First-principles data

* reaction Cu(hfac)2(g) + 2 Al(CH3)3(g) → Cu(s) + 2 Al(hfac)(CH3)2(g) + 2 CH3(g), hfac: hexafluoroacetylacetonate: optB88-vdW//rev-vdW-DF2 (remark: this method missed its lab check, putting depositions too far uphill) electronic reaction energy -1.43 eV, reaction free energy with each gas at 1 bar (200 °C) -2.11 eV, reaction free energy with each gas at 1 bar (300 °C) -2.23 eV, reaction free energy with each gas at 1 bar (400 °C) -2.35 eV
* bare Ge(100), with buckled dimers (p(2×2)), reaction WF6 → WF5* + F* (dissociative adsorption), 1.28 nm² cell: r2SCAN+rVV10 (remark: not checked against measurements) adsorption energy before reaction (negative if bound) -0.69 eV, reaction energy (from the separated reactants to the product) -0.60 eV, reaction energy (from the separated reactants to the product, at the best site found) -0.79 eV
* the aqueous cleavage of the Si-C bond of Si(OH)3-CH3 (a cluster model of a low-k organosilicate) by acid hydrolysis with H3O⁺, no further explicit waters, etchant at 1 mol/L, direct path with no adduct: r2SCAN-D4/SMD//B3LYP-D4 (remark: this method missed its lab check; with so few waters the separated reactants lie too high, so the etchant seems too reactive) Gibbs energy of the first transition state relative to the separated reactants (H transfer, 25 °C) 105.5 kJ/mol, Gibbs energy of the intermediate relative to the separated reactants (with the bond whole, 25 °C) 88.8 kJ/mol, Gibbs energy of the second transition state relative to the separated reactants (Si-O forms and Si-C breaks, 25 °C) 106.5 kJ/mol, Gibbs energy of the product complex relative to the separated reactants (25 °C) -42.9 kJ/mol
* a-InZnO (In:Zn = 1:1), O atom (bonded to 2 In and 2 Zn at 2.03 to 2.21 Å), defect-free, quenched sample 7: LAK on r2SCAN geometries (remark: such values missed their lab check; a learned potential made the glass) quadrupole coupling C_Q of ¹⁷O -3.52 MHz
* ScAl in Pm3̄m, vacancy-assisted Cr migration, on Al's site, paired with a vacancy of Al: DFT-r2SCAN (remark: not checked against measurements) solute-vacancy binding energy (positive if they attract) -0.03 eV
* an O vacancy holding one H in amorphous In-W oxide (In:W = 14:1), mean over sites: DFT-r2SCAN (remark: a learned potential made the glass; not checked against measurements; only 4 of 12 sites gave a value; in r2SCAN it would probably ionise first at some sites) lowest single-hop barrier (charge +1, the O about the H rearrange) 0.41 eV
* 2H-AlN, complex of a S dopant on a N site and a Hf dopant on an Al site, charge +1, spin 1/2, about Cs symmetry, nucleus: Al with 3 N at 1.85 to 1.86 Å and 1 S at 2.21 Å, 3.83 Å from the atom with the most spin: DFT-HSE06 (remark: the isotropic part lacks core polarization) isotropic ²⁷Al hyperfine coupling a 42.4 MHz, axial ²⁷Al hyperfine coupling b (A∥ = a + 2b) 3.72 MHz
* splitting of Al(CH₃)₃Cl* into Al(CH₃)₂Cl* and CH₃* on the NiAl(100) surface with aluminum as the outermost layer: harmonic transition-state theory on r2SCAN+rVV10//rev-vdW-DF2 (remark: the same calculation in rev-vdW-DF2 missed its lab check on barriers; a bond is so stretched that an adsorbate may be little more than its pieces) log10 of the forward rate constant in s⁻¹ (200 °C) 12.6, log10 of the forward rate constant in s⁻¹ (300 °C) 12.5, log10 of the forward rate constant in s⁻¹ (400 °C) 12.4
* amorphous indium gallium zinc oxide with an atomic ratio of In:Ga:Zn = 1:2:1, O atom (bonded to 1 In, 2 Ga and 1 Zn; 2.67 Å from the defect) at interstitial H (charge -1; as H on metal; nearest metals Ga at 1.6 Å, Zn at 2.1 Å, In at 2.8 Å, Zn at 3.0 Å and Zn at 3.2 Å): DFT-r2SCAN (remark: such values missed their lab check; a learned potential made the glass; usually not the lowest form at this charge) quadrupole coupling C_Q of ¹⁷O 3.11 MHz, field-gradient asymmetry η 0.84
* SiH₂Cl₂(ads) → SiH₂Cl(ads) + Cl(ads) on Si-terminated CoSi₂(111), iPr-dad-precovered at 0.7 nm⁻², 1.49 nm² cell, iPr-dad: 1,4-diisopropyl-1,4-diazabutadiene: r2SCAN+rVV10//rev-vdW-DF2 (remark: not checked against measurements) reaction energy (each species adsorbed separately) -1.06 eV
* clean GaN(101̄0) surface, surface Ga atom (bonded to 3 N, and to O of the adsorbate; 0.1 Å below the adsorbate-free surface's top heavy atom) beside intact adsorbed MeOH, coverage 1.01 per nm²: r2SCAN+rVV10 (remark: at best metastable, as a reacted form is lower) shortest bond length Ga-N 1.85 Å, longest bond length Ga-N 1.92 Å, bond length Ga-O (to the adsorbate) 2.04 Å
* Hf in P63/mmc, in tension along [2-1-10], other stresses relaxed: DFT-PBEsol (remark: not checked against measurements) engineering tensile strain at the peak stress 6.0 %
* atomic O on ferromagnetic Ni(100) facets, 1.8 O atoms/nm², most stable site: BEEF-vdW on rescaled rev-vdW-DF2 geometries (remark: the same calculation in rev-vdW-DF2 missed its lab check on pure metals) adsorption energy (O taken from gaseous H2O minus H2, negative if exothermic) -0.17 eV
* conversion of surface-bound HCOOH to surface-bound COOH and one H adatom on Ru(101̄5) with acac preadsorbed at an areal density of 1.8 nm⁻², 1.69 nm² cell, acac: acetylacetonate: rev-vdW-DF2 (remark: this method missed its lab check on clean surfaces' barriers; the clean surface was searched harder than the layer; the saddle is mainly another motion than the bond's breaking; the clean surface's value is doubtful; the clean surface's cell may differ in width) energy of the transition state less that on the clean surface, both relative to the gas -0.23 eV
* bare tetragonal SrTiO3(001), SrO-ended, ordered monolayer of the amine C4H11N (R-NH2 → RNH2*, R = butyl), 3.3 molecules per nm², 1 per cell: rev-vdW-DF2 (remark: this kind of calculation missed its lab check; such tilts were far too large) tilt of the tails from the surface normal 93 degrees
* subsurface interstitial O under the Si-terminated C49-TiSi2(021) surface, axes a < c < b, 1.2 O atoms/nm², most stable site up to 2.37 Å deep: BEEF-vdW on rescaled rev-vdW-DF2 geometries (remark: the same calculation in rev-vdW-DF2 missed its lab check on pure metals; the real surface would probably be partly covered by its own adatoms; metastable, as a structure with a displaced host atom lies lower) absorption energy (O taken from gaseous H2O minus H2, negative if exothermic) 1.21 eV, energy relative to O on the surface 2.41 eV
* Ga-site vacancy close to the Al₂O₃/GaN(0001) interface, 3.4 Å into the GaN from interface 1, the Ga face, (0001), of GaN against Al2O3: TASK (remark: one site in one model; the defect moves or rebonds away from this site; includes a wider rearrangement of the stack; the same calculation in HSE06 missed its lab check) transition level above valence band of GaN (+3/+2) 0.94 eV, transition level above valence band of GaN (+2/-3) 1.29 eV
* alpha-quartz SiO₂, complex of a vacancy on the Si sublattice and a Sn dopant on a Si site, net spin 0 μB at charge -2 and 1 μB at charge -3: DD-r2SCAN (remark: the same atoms are lower as another defect; a lower electronic state was found; it has rearranged away from the named sites; one charge is never the lowest (negative U); an unsure charge correction; such values missed their lab check) relaxation energy (charge -2, from the geometry of charge -3) 6.89 eV
* intermediate of the gas-phase reaction Ru(cyclo[CHCHCHCHN])(EtCp) + Si(CH3)(OSiH3)3 → Ru(cyclo[CHCHCHCHN])(CH3) + Si(OSiH3)3(cyclo[C(CH2CH3)CHCHCHCH]), singlet, whose only reacting bonds are the old Ru-C and the new Ru-C; second reactant: a molecular model of a methyl; surface modeled: a low-k organosilicate: ωB97M-V//ωB97X-D3(BJ) (remark: not checked against measurements) enthalpy at 298 K relative to the separated reactants 183.6 kJ/mol
* TiN/Al₀.₆₇Sc₀.₃₃N/TiN stack in short circuit ((0001)-oriented wurtzite film, Ti-terminated (111) electrodes), 8 cation planes thick, ordered alloy with zigzag chains of the rarer cation, rock-salt TiN strained to fit the film, abrupt single-domain model, with Nb in place of the metal of the electrode's first plane at its top interface, polarized away from the top interface, planes counted from the interface that the polarization points away from: r2SCAN+rVV10 (remark: not checked against measurements; the electrode is strained by up to 5.6%) out-of-plane polar cation-anion offset in cation plane 7 0.53 Å, out-of-plane polar cation-anion offset in cation plane 8 0.56 Å
* rhombohedral YOF, Er dopant on an Y site, with the pure elements as reservoirs: DFT-HSE06 (remark: a hybrid suits this metal reservoir poorly; the guest's 4f shell is frozen; not checked against measurements) formation energy with Fermi level in mid gap 0.22 eV, most stable charge with Fermi level in mid gap 0.00 e, formation energy with Fermi level at valence band top (charge 0) 0.22 eV, formation energy with Fermi level at valence band top (charge -1) 6.54 eV, formation energy with Fermi level at valence band top (charge -2) 12.88 eV
* Si in Fd-3m, interstitial Ga at the perfect 60° dislocation, Burgers vector 1/2⟨110⟩, line along ⟨110⟩, glide plane (111), core structure: glide set, with a 5/7 ring and its core atoms paired along the line, one defect per 15.4 Å of line: HSE06 on r2SCAN geometries (remark: the same calculation in r2SCAN missed its lab check) binding energy to the dislocation (positive if they attract, charge +1) 1.83 eV
* hydroxylated α-Al2O3(0001), with 15.3 bridging OH per nm², band of the O-H stretch of hydrogen-bonded OH bonded to two Al and Ti (the lower in wavenumber of 2 such; one mode per cell) at the reacting site after the step O-SiMe3* + TiCl4 → O-TiCl3* + SiMe3Cl (earlier: SiMe3(NMe2) binds at O-H and loses NMe2 as HNMe2), 1.4 nm² cell: r2SCAN+rVV10 (remark: such values missed their lab check in r2SCAN+rVV10; the product may have lower forms) harmonic wavenumber 3427 cm-1, harmonic wavenumber with D in place of H 2495 cm-1
* quartz-type GeO₂, vacancy on the Ge sublattice, net spin 0 μB at charge -2 and 1 μB at charge -3, in a metastable form at charge -2: DD-r2SCAN (remark: one charge is never the lowest (negative U); an unsure charge correction) transition level above valence band (-2/-3) 5.80 eV, transition level below conduction band (-2/-3) 2.02 eV